Compound & Symmetry & Theory & Fröhlich polaron coupling constant for holes & Average ħω_LO [meV] \\
\hline
Al10Ge2O19 & #36 & r²SCAN & 9.18 & 83 \\